Calculated properties

Q: What does B3LYP-D4/C-PCM give for the fourth intermediate in the aqueous cleavage of the Si-N bond of SiH(NH2)2-NHSiH3 (a cluster model of hydrogen-rich nitride or polysilazane) by water (helped by H3PO4) (3 further explicit waters, etchant at 1 mol/L, associative path; at this point: adduct)?
A: The Si–N distance to the leaving group is 1.786 Å.

Task: estimate the B3LYP-D4/C-PCM result for the third intermediate in the aqueous cleavage of the Si-N bond of Si(NH2)3-N(SiH3)2 (a cluster model of silicon nitride) by water (helped by H3PO4) (3 further explicit waters, etchant at 1 mol/L, associative path; at this point: adduct).
Answer: Si–N distance to the leaving group 1.733 Å, new Si–O bond length 1.634 Å and angle of the new bond relative to the bond to the leaving group 119 °

Task: estimate the ωB97X-D3(BJ) result for the product complex of the gas-phase ligand exchange Ru(Me-amd)2(CO)2 + Si2H6 → RuH(Me-amd)(CO)2 + CH3NC(CH3)N(CH3)SiH2SiH3 (singlet; Me-amd: N,N'-dimethylacetamidinate).
Answer: r(Si–N) for the bond made in the reaction 1.78 Å and Mayer bond order of the Si–N bond formed in the reaction 1.08

Task: estimate the B3LYP-D4/C-PCM result for the second intermediate in the aqueous cleavage of the Si-N bond of Si(NH2)3-NHSiH3 (a cluster model of silicon nitride) by acid hydrolysis with H3O⁺ (3 further explicit waters, etchant at 1 mol/L, associative path; at this point: adduct).
Answer: Si–N distance to the leaving group 1.735 Å, new Si–O bond length 1.658 Å and angle of the new bond relative to the bond to the leaving group 119 °

Task: estimate the ωB97X-D3(BJ) result for an intermediate of the gas-phase reaction Hf(N(CH3)2)3Cp + cyclo[OSiH2OSiH2] → Hf(OSiH2OSiH2N(CH3)2)(N(CH3)2)2Cp (singlet, with both the old and the new bonds; second reactant: a molecular model of a siloxane ring of two Si; surface modeled: silica).
Answer: r(Si–N) for the bond made in the reaction 1.92 Å and Mayer bond order of the Si–N bond formed in the reaction 0.67

Q: What does B3LYP-D4/C-PCM give for the third intermediate in the aqueous cleavage of the Si-N bond of SiH(NH2)2-NHSiH3 (a cluster model of hydrogen-rich nitride or polysilazane) by water (helped by H3PO4) (3 further explicit waters, etchant at 1 mol/L, associative path; at this point: adduct)?
A: The Si–N distance to the leaving group is 1.801 Å.

Task: estimate the B3LYP-D4/C-PCM result for the second transition state in the aqueous cleavage of the Si-N bond of SiF3-NHSiH3 (a cluster model of silicon nitride) by acid hydrolysis with H3O⁺ (3 further explicit waters, etchant at 1 mol/L, associative path; at this point: 2 H transfers).
Answer: Si–N distance to the leaving group 1.772 Å and unsigned wavenumber of the imaginary mode 914 cm⁻¹

Task: estimate the ωB97X-D3(BJ) result for the gas-phase reaction SiCl(CH3)3 + SiH3NHSiH3 → Si(CH3)3(N(SiH3)2) + HCl (second reactant: a molecular model of an imide bridge; surface modeled: silicon nitride).
Answer: Si-N distance (new bond, first product) 1.75 Å, Mayer bond index for the Si-N bond formed in the first product 0.99, partial charge on the reaction-site silicon of the first product (Hirshfeld) 0.43 e, length of the new hydrogen–chlorine bond in the second reaction product 1.28 Å and MBO of the newly formed H–Cl bond in product 2 0.99

Task: estimate the ωB97X-D3(BJ) result for gaseous Si(NEt2)(OMe)3⁺ (doublet, cation of: (diethylamino)trimethoxysilane).
Answer: Si–N interatomic distance 1.827 Å, distance from central Si to ligand O 1.598 Å, N-Si-O bond angle (min.) 101 °, largest angle subtended at Si by N and O 105 °, minimum bond angle θ(O–Si–O) 112 ° and largest O–Si–O bond angle 117 °

Q: What does ωB97X-D3(BJ) give for the gas-phase reaction Si(CH3)2(N(CH3)2)2 + cyclo[OSiH2OSiH2] → Si(CH3)2(N(CH3)2)(OSiH2OSiH2N(CH3)2) (second reactant: a molecular model of a siloxane ring of two Si; surface modeled: silica)?
A: The reacting Si-N bond length in reactant 1 is 1.73 Å, the Mayer bond order (MBO) of the reactive Si–N bond in the first reactant is 1.09, the q_Hirshfeld(Si) in the first reactant is 0.43 e, the r(Si-O) for the reacting bond of reactant 2 is 1.68 Å, the second-reactant Mayer bond order for the Si–O bond that undergoes reaction is 1.06 and the Hirshfeld atomic charge of Si at the reaction center in reactant 2 is 0.5 e.

Q: What does B3LYP-D4/C-PCM give for the fourth transition state in the aqueous cleavage of the Si-N bond of Si(NH2)F2-NH2 (a cluster model of silicon nitride) by HF with H3O⁺ (3 further explicit waters, etchant at 1 mol/L, its parts already together, associative path; at this point: H transfer)?
A: The Si–N distance to the leaving group is 1.939 Å and the unsigned wavenumber of the imaginary mode is 303 cm⁻¹.

Task: estimate the B3LYP-D4/C-PCM result for the intermediate in the aqueous cleavage of the Si-N bond of Si(OH)3-NH2 (a cluster model of silicon nitride) by H3PO4 (4 further explicit waters, etchant at 1 mol/L, associative path; at this point: adduct).
Answer: Si–N distance to the leaving group 1.950 Å